Computed values

formula; symmetry; case; theory; remark; result
CeSbTe; -; (001) film, about 9 Å thick; GGA-PBEsol; -; net magnetic moment μ 0.2 Bohr magnetons per atom
rhombohedral PdCo3Ti4(11-20); #166; 10.6 Å film; r²SCAN; doubtful; "DOS within ~0.2 eV of E_F 0.807 states/eV per atom; spin polarization near the Fermi level 7.24 %; highest spin moment of any atom 1.564 μB"
rhombohedral Sn2AuPd3Sb6; #148; Cu incorporated on the Pd sublattice, 1 in 6; BLYP; doubtful: it includes the strain energy of another functional's geometry; substitution energy E_sub 1.2 eV
monoclinic Sn5In3Pt4Rh2; #6; -; PET-OMat-S (machine-learned potential); -; "transverse sound velocity v_t of the polycrystalline aggregate 1.651 km s⁻¹; Debye temperature from elastic constants 199.5 K"
Pd2Ni; C2/m; Co substituting for Pd (12-fold site), 1 in 24; GGA-PBEsol; -; "a-axis length 10.17 Å; unit-cell edge length b 2.701 Å; unit-cell parameter c 6.031 Å; mean dopant-site bond length (CN = 12) 2.646 Å; ΔV_atom/V_atom -0.738 %"
trigonal silver fulminate (AgNCO); #148; Sb incorporated on the C sublattice, 1 in 6; GAM; doubtful: it includes the strain energy of another functional's geometry; substitution energy E_sub 0.8 eV
orthorhombic AlZr3N(110); #63; 6.4 Å film; r²SCAN; -; "mean distance to the closest neighbouring atom 2.292 Å; slab thickness d between the centres of the outermost atoms 5.190 Å; closest atom–atom distance 2.053 Å"
tetragonal In4MgSr5(110); #123; 5.7 Å film; r²SCAN; -; surface formation energy 0.6 J/m2
monoclinic ordered CuGaSe1.5Te0.5; #5; Hg incorporated on the Ga sublattice, 1 in 8; r²SCAN+rVV10; -; "calculated maximum gap around the Fermi energy 0.539 eV; calculated energy gap between occupied and unoccupied states 0.000 eV"
orthorhombic Zn5NiSc6; #65; -; PET-OMat-S (machine-learned potential); without LO-TO splitting; highest phonon wavenumber at q = 0 (without LO–TO splitting) 236 cm^-1
monoclinic BiYNa2Te4; #10; Pb incorporated on the Bi sublattice, 1 in 4; optB88-vdW; doubtful: it includes the strain energy of another functional's geometry; substitution energy E_sub 0.3 eV
Y2CF2; -; slab model of the (11-20) surface, about 7 Å thick (on the ordered crystal's own axes), with Bi for the outermost Y; N12; -; VBM depth below vacuum 3.4 eV